Calculated properties

| crystal | symmetry | system | theory | remark | result |
|---|---|---|---|---|---|
| 4H-ZnS | P63mc | neutral Zn vacancy (site 2 of 2), 32-atom cell, Zn-rich | GGA-PBE | - | formation energy 4.02 eV |
| PdSn4 | Ccce | (110) surface, 8.6 Å film | PET-OMat-S (machine-learned potential) | - | surface energy 0.46 J/m² |
| TaW(100) | C2/m | film 11.2 angstroms in thickness | r²SCAN | doubtful: it includes the strain energy of another functional's geometry | surface energy 3.65 J/m² |
| W$_{2}$MoSi$_{6}$ | C2/m | As$_\text{Si}$ center (next to 2 Mo, 5 Si and 3 W), 1/30 substitution | r2SCAN+rVV10 | - | density of states within about 0.4 eV of the Fermi level 0.113 states/eV per atom |
| PdNiGe2 | Pmn21 | - | GGA-PBEsol | - | lattice constant a 3.514 Å; lattice constant b 5.538 Å; lattice constant c 5.982 Å; density 8.854 g/cm³; mean distance to the nearest neighbour 2.406 Å; shortest distance between two atoms 2.397 Å |
| gallium phosphide (GaP) | R$\bar{3}$m | neutral O$_\text{i}$ center, simulation box of 28 atoms | LDA | - | largest shift of a host atom 0.436 Å |
| Ga$_{3}$Te$_{4}$ | Fd$\bar{3}$m | - | SCAN | doubtful: it includes the strain energy of another functional's geometry | formation energy -0.14 eV per atom |
| Cd2TeS | P-4m2 | - | PBEsol+D3(BJ) | - | theoretical band gap 0.62 eV |